fcc Ir [Fm-3m, #225], (311) facet, t_film = 10.4 Å | MEAM (force field) | surface formation energy 3.10 J m-2
RbTlIn2I4 [P2/m] | r2SCAN (remark: doubtful) | effective mass of electrons 0.34 m_e
Pb4S3Se [Cmmm, #65], point defect Se_Pb^0 (site 3 of 4), 32-atom host supercell, chemical potentials taken from the elemental phases | LDA (remark: doubtful: it includes the strain energy of another functional's geometry) | defect formation enthalpy ΔHf 2.57 eV
CdO [Pmmn, #59], point defect Va_O^0 (site 1 of 2), supercell of 24 atoms, under cadmium-rich conditions | r2SCAN | defect formation enthalpy ΔHf 0.43 eV